Calculated properties

| formula | system | functional | new C-As bond length in the product [Å] | new Br-In bond length in the product [Å] |
|---|---|---|---|---|
| adsorbate-free InAs(001)-β2(2×4) | reaction CBr4(g) → CBr3* + Br* (dissociative adsorption; CBr3 goes to the As atom and Br to the In atom) at a threefold atom at the trench's edge and the dimer atom that it bears (bare In and bare As), 2.96 nm² cell | r²SCAN+rVV10 | 2.00 | 2.53 |